Computed values

clean Ir(111) surface, surface Ir atom (bonded to 9 Ir, and to N of the adsorbate; 0.1 Å above the adsorbate-free surface's top heavy atom; one of 3 alike) beside intact adsorbed NO, surface coverage 0.98 nm⁻²; RPBE ΔSCF on r2SCAN+rVV10 geometries; Ir 4f7/2 binding energy (referenced to the Fermi level, calibrated to one measured line) 60.53 eV; XPS chemical shift of Ir 4f7/2 from the substrate component -0.28 eV